First-principles data

| Formula | Space group | System | Theory | Remark | Result | measured |
|---|---|---|---|---|---|---|
| Al$_{6}$N$_{11}$Sc$_{6}$Si | #8 | - | HSE06 | - | calculated maximum gap around the Fermi energy 0.269 eV; calculated highest occupied to lowest unoccupied eigenvalue gap 0.000 eV | - |
| CuO$_{3}$Ti | #2 | neutral Vac$_{Ti}$ defect, supercell size: 30 atoms | HSE06 | doubtful | calculated maximum gap around the Fermi energy 1.396 eV | - |
| orthorhombic FeSi$_{2}$ | - | - | HSE06 | - | calculated maximum gap around the Fermi energy 1.661 eV; calculated highest occupied to lowest unoccupied eigenvalue gap 1.661 eV | band gap 0.87 eV (β, pseudo-direct, approximate) |
| ordered In$_{0.25}$Al$_{0.75}$P$_{0.75}$As$_{0.25}$ | #5 | neutral Vac$_{In}$ defect, supercell size: 48 atoms | r²SCAN+D4 | - | calculated maximum gap around the Fermi energy 0.733 eV; calculated highest occupied to lowest unoccupied eigenvalue gap 0.000 eV | - |
| Al$_{3}$GaIn$_{2}$Sb$_{6}$ | #156 | neutral Ga$_{i}$ defect, supercell size: 36 atoms | HSE06 | - | calculated maximum gap around the Fermi energy 0.604 eV; calculated highest occupied to lowest unoccupied eigenvalue gap 0.000 eV | - |
| In2Ga2PAs3 | Cmm2 | Al substituting for In, 1 in 8 | HSE06 | - | calculated maximum gap around the Fermi energy 1.014 eV; calculated highest occupied to lowest unoccupied eigenvalue gap 1.014 eV | - |
| Cs$_{2}$PdSb$_{2}$ | #15 | Cu$_{Pd}$ defect, 1 out of 6 | PBEsol | - | calculated maximum gap around the Fermi energy 0.784 eV; calculated highest occupied to lowest unoccupied eigenvalue gap 0.000 eV | - |
| MnNiO$_{8}$Se$_{2}$ | #164 | neutral Mn$_{Se}$ defect, supercell size: 36 atoms | r²SCAN0 | not the ground state; doubtful: the run may have ended in a false, metastable or unconverged electronic or spin state | calculated maximum gap around the Fermi energy 2.515 eV; calculated highest occupied to lowest unoccupied eigenvalue gap 2.515 eV; total spin magnetic moment of the cell 20 μB | - |
| stillwellite-type BO$_{5}$PSr | - | neutral Vac$_{O}$ defect (next to 1 P), supercell size: 24 atoms | WC | - | calculated maximum gap around the Fermi energy 4.688 eV; calculated highest occupied to lowest unoccupied eigenvalue gap 4.688 eV | - |
| ordered Ba$_{0.5}$Sr$_{0.5}$SeO$_{4}$ | #148 | N$_{O}$ defect (3-fold site), 1 out of 32 | DD-RSH-CAM | - | calculated maximum gap around the Fermi energy 5.970 eV; calculated highest occupied to lowest unoccupied eigenvalue gap 5.970 eV; total spin magnetic moment of the cell 1 μB; largest local magnetic moment (spin contribution) 0.667 μB | - |
| In5Ga3P3As5 | Pmm2 | neutral As vacancy (site 4 of 4), 32-atom cell | HSE06 | doubtful: the moment doesn't fit the electron count, so bands are partly filled on this k-mesh | calculated maximum gap around the Fermi energy 0.562 eV; calculated highest occupied to lowest unoccupied eigenvalue gap 0.000 eV; total spin magnetic moment of the cell 0.500 μB; largest local magnetic moment (spin contribution) 0.062 μB | - |
| AlO$_{3}$Y | #62 | Co$_{Al}$ defect, 1 out of 8 | r²SCAN | doubtful: two programs disagree under PBEsol | calculated maximum gap around the Fermi energy 2.039 eV; calculated highest occupied to lowest unoccupied eigenvalue gap 1.032 eV | - |
| low-pressure BMg$_{3}$N$_{3}$ | - | W$_{Mg}$ defect (3-fold site), 1 out of 24 | r²SCAN | doubtful: the moment doesn't fit the electron count, so bands are partly filled on this k-mesh | calculated maximum gap around the Fermi energy 1.181 eV; calculated highest occupied to lowest unoccupied eigenvalue gap 0.000 eV | - |
| CMgN$_{2}$ | #166 | Ga$_{Mg}$ defect, with 12.5% gallium | LDA | - | calculated maximum gap around the Fermi energy 1.972 eV; calculated highest occupied to lowest unoccupied eigenvalue gap 0.000 eV | - |
| I$_{6}$In$_{2}$KY | #146 | S$_{I}$ defect (2-fold site), 1 out of 18 | r²SCAN0 | doubtful | calculated maximum gap around the Fermi energy 1.944 eV | - |
| As$_{2}$Au$_{3}$CsRb$_{2}$ | #166 | neutral Vac$_{As}$ defect, supercell size: 32 atoms | HSE06 | doubtful | calculated maximum gap around the Fermi energy 1.475 eV; total spin magnetic moment of the cell 0.250 μB; largest local magnetic moment (spin contribution) 0.007 μB | - |
| MgS$_{2}$TeZn$_{2}$ | #44 | Cu$_{Mg}$ defect, 1 out of 5 | HSE06 | - | calculated maximum gap around the Fermi energy 1.544 eV; calculated highest occupied to lowest unoccupied eigenvalue gap 0.000 eV | - |
| Ba3SiO5 | P-43m | - | HSE06 | - | calculated maximum gap around the Fermi energy 4.434 eV; calculated highest occupied to lowest unoccupied eigenvalue gap 4.434 eV | - |
| HgMg$_{3}$Te$_{6}$Zn$_{2}$ | #156 | Tl$_{Hg}$ defect, 1 out of 4 | r²SCANh | doubtful | calculated maximum gap around the Fermi energy 0.426 eV; total spin magnetic moment of the cell 0.500 μB; largest local magnetic moment (spin contribution) 0.093 μB | - |
| CsIn$_{5}$S$_{8}$ | #12 | neutral Vac$_{S}$ defect (site 3 of 4), supercell size: 42 atoms | HSE06 | - | calculated maximum gap around the Fermi energy 1.443 eV; calculated highest occupied to lowest unoccupied eigenvalue gap 1.443 eV | - |
| Cd$_{4}$Hg$_{2}$S$_{5}$Se | #156 | neutral Vac$_{Cd}$ defect (site 4 of 4), supercell size: 36 atoms | HSE06 | doubtful: a hybrid seldom loses a moment, so this one has probably kept a false state from its start | calculated maximum gap around the Fermi energy 0.995 eV; calculated highest occupied to lowest unoccupied eigenvalue gap 0.000 eV; total spin magnetic moment of the cell 0.000 μB; largest local magnetic moment (spin contribution) 0.000 μB | - |
| Ba$_{3}$MoO$_{6}$ | #12 | - | HSE06 | - | calculated maximum gap around the Fermi energy 3.312 eV; calculated highest occupied to lowest unoccupied eigenvalue gap 3.312 eV | - |
| WTe2 | - | Se substituting for Te in a sheet, 12.5% Se | rMGGAC | - | calculated maximum gap around the Fermi energy 1.294 eV; calculated highest occupied to lowest unoccupied eigenvalue gap 1.294 eV | - |
| In3Ga4P7 | R3m | Si substituting for P (site 4 of 7), 14.3% Si | HSE06 | - | calculated maximum gap around the Fermi energy 0.344 eV; calculated highest occupied to lowest unoccupied eigenvalue gap 0.000 eV | - |